First-principles data

SnCuF6 (P-1) (under uniaxial strain of -3% in the [010] direction) was studied in hybrid DFT (HSE06) (remark: without LO-TO splitting), where its ω_max(Γ) equals 633 cm^-1.
Within PET-OMAD-S (machine-learned potential), Ba4O3F2 (C2/m) (remark: without LO-TO splitting) is found to have an ω_max(Γ) of 360 cm^-1.
Within DFT (PBEsol), Cr3TiW2 (Amm2) (remark: without LO-TO splitting) is found to have an ω_max(Γ) of 335 cm^-1.
Within DFT (r2SCAN), ZnCd3Se4 (R3m) (under an applied pressure of 1 GPa) (remark: without LO-TO splitting) is found to have an ω_max(Γ) of 227 cm^-1.